compound; space group; system; functional; nearest-neighbor C–O distance [angstrom]; bond-stretching force constant k between C and its nearest O neighbor [eV/Å²]; nearest-neighbor C–Al distance [angstrom]; bond-stretching force constant k between C and its nearest Al neighbor [eV/Å²]; carbon–aluminum separation for the 2nd to 3rd closest neighbouring aluminum atoms [angstrom]; radial force constant kr between C and each of the 2nd to 3rd closest neighbouring Al atoms [eV/Å²]
α-Al2O3; R-3c; interstitial C atom (C(i)), defect charge of -2; r²SCAN; 1.52; 18.9; 1.87; 16.3; 1.96; 9.5